DFT results

ordered Si0.25Ge0.75 (space group #166) | r2SCAN+rVV10 | formation energy: 0.01 eV atom⁻¹